Simulation summary

fluorinated monoclinic HfO2(-111) with a surface F density of 18.3 × 10¹⁴ cm⁻², surface F atom (bonded to 2 Hf; 1.4 Å below the adsorbate-free surface's top heavy atom) beside intact adsorbed Hf(NEtMe)4, surface concentration Γ = 0.76 nm⁻²
functional: r2SCAN on r2SCAN+rVV10 geometries
remark: the surface is metastable, as it has a lower form; a bond of the surface opens
ground-state QTAIM charge of F: -0.73 e
net Bader charge of the core-ionized fluorine atom, core-hole charge included: 0.00 e